Compound; Space group; Method; Remark; Energy per atom referenced to the Pnma structure [meV per atom]
ThGa; R-3m; PET-OMat-S (machine-learned potential); doubtful: it relaxed to a cell whose proportions differ from the given one's by over 8%; 249.9
YAlO3; R-3c; PBEsol; -; 29.00
tetragonal SrZrO3; -; MACE-MPA-0 (machine-learned potential); -; 12.35
spinel Mg2SiO4; -; SevenNet-l3i5 (machine-learned potential); -; 70.07